r²SCAN run on amorphous In-Ga-Zn oxide (In:Ga:Zn = 1:1:2), O atom (bonded to 2 In and 1 Ga; 2.75 Å from the defect) at an O vacancy holding two H (charge 0; as two H on metals; the missing O was bonded to 2 In and 2 Zn; nearest metals Zn at 1.8 Å, In at 2.2 Å, In at 2.4 Å, Zn at 2.6 Å and Ga at 3.3 Å) (remark: such values missed their lab check; a learned potential made the glass) finished: quadrupole coupling C_Q of ¹⁷O = 4.28 MHz, field-gradient asymmetry η = 0.42
HSE06-D3(BJ)//r²SCAN+rVV10 with a ωB97M-V cluster correction run on F-terminated Si₀.₅Ge₀.₅(100)-(2×1) with one F per dimer atom, etch step (*Ge)(*Si)GeF2 + HF(g) → (*Si)GeF3 + *GeH (HF breaking the Ge-Ge back bond; once the site has reacted with 1 F2), the Ge atom with initial neighbours F 1.72 Å, F 1.78 Å, Si 2.40 Å, Ge 2.43 Å, cleaving its 2.43 Å bond, 1.22 nm² slab cell (remark: r2SCAN+rVV10 missed its lab check on barriers; one random arrangement of the alloy) finished: activation barrier (from the adsorbed state) = 2.22 eV, transition-state energy (relative to the separated reactants) = 1.75 eV, reverse barrier = 1.68 eV